Simulation summary

At the DFT-r2SCAN level, CaAlO(BO3) [Ccc2] shows a D_calc of 2.61 g cm⁻³, an E_compound − E_competing phases of 10 meV atom⁻¹ and a cohesion energy of 6.45 eV per atom. According to DFT-r2SCAN, Fe2CuGe2 [Pmma] has a D_calc of 7.88 g cm⁻³, an E_compound − E_competing phases of 52 meV atom⁻¹, a cohesion energy of 4.19 eV per atom and a total DOS at the Fermi energy of 0.28 per eV per atom. According to r2SCAN+rVV10, In2Mg2Te5 [#164] has a D_calc of 5.24 g cm⁻³, an E_compound − E_competing phases of 20 meV atom⁻¹ and a cohesion energy of 3.06 eV per atom. At the DFT-r2SCAN level, rock-salt SnSb [Fm-3m] shows a D_calc of 6.91 g cm⁻³, a cohesion energy of 2.88 eV per atom and a total DOS at the Fermi energy of 0.38 per eV per atom. Experimentally, SnSb (Fm-3m) has a density of 6.94 g/cm³ (B1).